Computed values

crystal & space group & case & functional & density of states within about 0.4 eV of the Fermi level [states/eV per atom] \\
\hline
HfMoSi4 & P4/mmm, #123 & neutral Si vacancy (V_Si) (9-fold site), 24-atom supercell & LAK & 0.329 \\